O vacancy near the amorphous SiO₂/amorphous InGaZnO₄ interface (model 2), 0.5 Å into the amorphous SiO2 from interface 2, total charge +2, reaction: H in the O vacancy + H on a nearby anion → the vacancy + H2; r2SCAN (remark: one path at one site in one model; the reactants have a lower arrangement; not checked against measurements); forward reaction barrier: 0.22 eV; total-energy change from initial to final state: -0.45 eV
an O vacancy near the interface of amorphous HfO2 on amorphous InGaZn4O7, 2.0 Å into the amorphous InGaZn4O7 from interface 2, total charge +2, reaction: H in the O vacancy + H on a nearby anion → the vacancy + H2; HSE06 (remark: one path at one site in one model; the H2 is bound to the site; not checked against measurements); forward reaction barrier: 1.80 eV; Ea,rev: 0.72 eV; total-energy change from initial to final state: 1.07 eV
O vacancy near the interface of HfO₂/SiO₂ on Si(001), 0.7 Å into the amorphous SiO2 from interface 1, the upper (001) face of Si against SiO2, total charge 0, reaction: Si-Si + HF → Si-F + H-Si; RPBE (remark: one path at one site in one model; an end point may not be fully relaxed; the reactants have a lower arrangement; not checked against measurements); forward reaction barrier: 0.95 eV; total-energy change from initial to final state: -1.54 eV
dangling bond on an N atom bonded to three Ga, near the Al₂O₃–Al₀.₂₅Ga₀.₇₅N(0001) interface, 1.0 Å into the Al0.25Ga0.75N from interface 2, the N face, (000-1), of Al0.25Ga0.75N against Al2O3, total charge 0, reaction: N• + H2 → N-H + H; HSE06 (remark: one path at one site in one model; a doubtful saddle; no saddle lies above both ends; not checked against measurements); forward reaction barrier: 0.00 eV; Ea,rev: 0.57 eV